Computed values

Formula	Symmetry	Case	Functional	Remark	Substitution energy E_sub [eV]
AlGa2P3	P3m1, no. 156	point defect Zn_{Ga} (site 1 of 2), substitution level 1/8	MACE-MPA-0 (machine-learned potential)	-	0.17
TaCs3O8	I-42m, no. 121	point defect Cl_{O} (site 1 of 2), substitution level 1/16	WC	doubtful: it includes the strain energy of another functional's geometry	-0.32
NbTi3Si2Ge2	Pm	Cu substituting for Si (site 1 of 2), 1 in 8	PET-OMat-S (machine-learned potential)	-	0.66
zinc-blende GaN	F-43m, no. 216	point defect Si_{Ga}, substitution level 1/27	MACE-MPA-0+D3(BJ) (machine-learned potential)	-	-1.28
ZnAg2SiO4	Pc, no. 7	point defect Ge_{Si}, substitution level 1/4	r2SCAN	-	3.63
Hg3S2Te	C2, no. 5	point defect Se_{S}, substitution level 1/8	PET-OMAD-S+D3(BJ) (machine-learned potential)	-	0.19
TiHfPb2O6	P4mm, no. 99	point defect Sb_{Pb}, substitution level 1/8	PET-OMat-S+D3(BJ) (machine-learned potential)	-	0.78
SrTiO3	R3m	Bi substituting for Ti, 1 in 7	revPBE	doubtful: it includes the strain energy of another functional's geometry	8.94